* Sc4Co2Cu in R-3m: optB86b-vdW (remark: doubtful: it includes the strain energy of another functional's geometry) heat of formation -0.3 eV/atom
* Mn5Si3-type Ti5Si3, Pb on the Ti site (8-fold site), 1 in 30: optPBE-vdW average DOS within approximately ±0.4 eV of the Fermi level 0.765 states/eV per atom
* NbVCo2 in P4/mmm, Ni on the Co site, 1 in 16: MACE-MPA-0 (machine-learned potential) substitutional energy 0.0 eV
* KCdBiCl6 in P312: DFT (r2SCAN) unit cell dimension a 6.960 Å, unit-cell parameter c 6.761 Å, ρ 3.356 g/cm^3, average nearest-neighbor distance ⟨d_NN⟩ 2.711 Å, smallest interatomic separation 2.645 Å
* Mg15ReC24 in Cm: DFT (r2SCAN) unit cell dimension a 10.51 Å, length of lattice vector b 14.71 Å, unit-cell parameter c 8.308 Å
* Zr2TiVC4 in R3m: PET-MAD-S 1.6 (machine-learned potential) heat of formation -0.9 eV/atom
* ScAgP2Se6 in P-31c, isolated sheet, 4 layers: r2SCAN+D3(BJ) ionization potential (IP) 5.9 eV
* Ti2TaGe2(100) slab in P4/mbm, 6.8 Å film: DFT (r2SCAN) theoretical band gap 0.0 eV